Computed values

As measured, Cu2Te (phase not stated) has a density of 7.27 g/cm³.
Q: What does rVV10 give for Cu2Te in C2/m?
A: The a-axis lattice constant is 7.967 angstrom, the lattice constant b is 3.955 angstrom, the c-axis lattice parameter is 7.572 angstrom, the density is 7.194 g/cc, the average nearest-neighbour interatomic distance is 2.570 angstrom and the lattice angle β of the conventional cell is 99.73 °.

Q: What does r²SCAN give for Al4GaNPAs3 in Cm?
A: The average Ga nearest-neighbor distance is 2.191 angstrom and the average Al nearest-neighbor distance is 2.122 angstrom.